Simulation summary

According to rev-vdW-DF2, an adatom of fluorine on the (100)-oriented rhodium surface (F areal density 1.7 nm⁻², minimum-energy site) (remark: this method missed its lab check on pure metals) has an adsorption energy of F referenced to gaseous HF minus ½ H2, negative if exothermic of -0.22 eV.